Crystal & Space group & Theory & Surface energy [J/m2] \\
\hline
(11-2) PbCs$_{2}$Te$_{3}$ surface & C2/m & r2SCAN+rVV10 & 0.18 \\
(001) Y$_{4}$CN surface & Imma & r2SCAN+rVV10 & 1.13 \\
(10-10) Ni$_{3}$Nb$_{2}$Si Laves phase surface & - & r2SCAN & 2.66 \\
(116) Al$_{2}$GaPd$_{5}$ surface & I4/mmm & r2SCAN & 1.38 \\
(210) MoNb$_{2}$Hf surface & F-43m & r2SCAN & 2.31 \\
(211) Al$_{3}$Co$_{4}$Fe surface & Im-3m & r2SCAN & 2.69 \\
(114) Zn$_{12}$Mg$_{3}$GeTe$_{16}$ surface & I-4m2 & r2SCAN & 0.28 \\
(100) C$_{6}$H$_{12}$O surface & Pc & r2SCAN+rVV10 & 0.10 \\
(100) ZnBePtRh surface & F-43m & r2SCAN & 2.25 \\
(01-12) CoFeSi surface & P-3m1 & r2SCAN & 2.08 \\
(010) Ru$_{6}$Ta$_{5}$Li surface & Immm & r2SCAN & 2.59 \\
(110) Th$_{2}$Ge surface & I4/mcm & r2SCAN & 1.45 \\